Computed values

When Ba2SrFeN3 (space group P21/m, #11) is calculated with r2SCAN, the E_f is -0.75 eV/atom.

We ran r2SCAN on Dy2Mn3Si5 (space group P4/mnc, #128) and found that its bulk modulus K is 108 GPa.

When Cu2PF (space group P-1, #2) is calculated with r2SCAN+rVV10, the E_f is -0.84 eV/atom.

We ran r2SCAN+rVV10 on MoTcBr7 (space group P-1) (remark: the magnetic order is undecided) and found that its net magnetization is 0.08 μB per atom.

We ran r2SCAN on NaAgO2 (space group C2/m, #12) and found that its D_calc is 5.24 g/cm^3 and its E_coh is 3.20 eV/atom.

When CuFeO(AsO4) (space group C2/c, #15) is calculated with r2SCAN, the shear modulus G is 57 GPa and the Young modulus is 148 GPa.

We ran r2SCAN+rVV10 on a (0001)-oriented Sc3RhO6 surface (space group R-3, #148) and found that its surface energy σ is 1.78 J/m².

When Zn3MoO6 (space group C2, #5) is calculated with r2SCAN, the calculated VBM–CBM gap is 2.12 eV.

When Cu5FeRh6O13 (space group P-6m2, #187) is calculated with r2SCAN+U, the average volume per atom is 11.7 Å3/atom.

We ran r2SCAN on MoGaSi2 (space group P42/mnm, #136) and found that its average volume per atom is 17.6 Å3/atom.

When Ta30Ir7Cu3 (space group Pmmm, #47) is calculated with r2SCAN, the D_calc is 17.15 g/cm^3, the E_coh is 7.85 eV/atom and the DOS at E_F is 0.72 per eV per atom.

We ran PBEsol on a (201)-oriented Cu2AuSn surface (space group Pmmn, #59) and found that its work function φ is 4.53 eV.